CaIrAuGa₂ (space group P4/nmm) was studied in DFT-r2SCAN, where its ⟨q_Bader⟩(Ca) equals 1.47 e, its ⟨q_Bader⟩(Ir) equals -1.50 e, its ⟨q_Bader⟩(Au) equals -0.83 e and its ⟨q_Bader⟩(Ga) equals 0.43 e. Within DFT-r2SCAN, Ca2N2Br (space group C2/c) is found to have a ⟨q_Bader⟩(Ca) of 1.45 e, a ⟨q_Bader⟩(N) of -1.02 e and a ⟨q_Bader⟩(Br) of -0.85 e. Within r2SCAN+rVV10, SrCoSi (space group P4/nmm) is found to have a ⟨q_Bader⟩(Sr) of 1.17 e, a ⟨q_Bader⟩(Co) of -0.62 e and a ⟨q_Bader⟩(Si) of -0.55 e. Within DFT-r2SCAN, Sr₅Nb₄O₁₅ (space group P-3c1) is found to have a ⟨q_Bader⟩(Sr) of 1.64 e, a ⟨q_Bader⟩(Nb) of 2.82 e and a ⟨q_Bader⟩(O) of -1.30 e. Cs₃RbAu (space group Cmcm) was studied in r2SCAN+rVV10, where its ⟨q_Bader⟩(Cs) equals 0.45 e, its ⟨q_Bader⟩(Rb) equals -0.28 e and its ⟨q_Bader⟩(Au) equals -1.08 e. Within DFT-r2SCAN, Sc₁₁Fe₄ (space group Fm-3m) is found to have a ⟨q_Bader⟩(Sc) of 1.14 e and a ⟨q_Bader⟩(Fe) of -3.13 e. C₃H₅F₆FeN₄O₃P (space group P-1) was studied in r2SCAN+rVV10, where its ⟨q_Bader⟩(F) equals -0.83 e. V3Ga2Al (space group Cmmm) was studied in DFT-r2SCAN, where its ⟨q_Bader⟩(V) equals 0.54 e, its ⟨q_Bader⟩(Ga) equals -0.97 e and its ⟨q_Bader⟩(Al) equals 0.32 e. Within DFT-r2SCAN, La₂AgSi (space group P2₁/m) is found to have a ⟨q_Bader⟩(La) of 1.31 e, a ⟨q_Bader⟩(Ag) of -1.06 e and a ⟨q_Bader⟩(Si) of -1.55 e. Within DFT-r2SCAN, Y₃FeC₄ (space group Immm) is found to have a ⟨q_Bader⟩(Y) of 1.69 e, a ⟨q_Bader⟩(Fe) of 0.25 e and a ⟨q_Bader⟩(C) of -1.33 e. Within DFT-r2SCAN, Y₄SnAsS₂ (space group Imma) is found to have a ⟨q_Bader⟩(Y) of 1.76 e, a ⟨q_Bader⟩(Sn) of -1.91 e, a ⟨q_Bader⟩(As) of -1.91 e and a ⟨q_Bader⟩(S) of -1.60 e. Within DFT-r2SCAN, HfFe₄Ni₁₅ (space group P4/mmm) is found to have a ⟨q_Bader⟩(Hf) of 1.58 e, a ⟨q_Bader⟩(Fe) of 0.53 e and a ⟨q_Bader⟩(Ni) of -0.25 e.